DFT results

| Crystal | Symmetry | Case | Method | Result |
|---|---|---|---|---|
| ordered Rb$_{0.6}$Na$_{0.4}$I | Immm, no. 71 | - | DFT (LDA) | atomic volume 36 Å³/atom |
| ordered Cu$_3$In$_{0.5}$Ga$_{0.5}$ | P$\bar{6}$m2, no. 187 | - | DFT (r2SCAN) | E$_{form}$ 0.0 eV/atom |
| AgPd$_2$Zr | I4/mmm, no. 139 | - | DFT (PBEsol) | atomic volume 16 Å³/atom |
| Hf2SnSb3 | P-4m2 | +2.25% biaxial strain in the (100) plane | HISS | electronic DOS in a window of about ±0.2 eV centered on the Fermi energy 0.303 states/eV per atom; strain-induced change in total energy 11.84 meV/atom; ⟨σ$_∥$⟩ (tension positive) 3.472 GPa |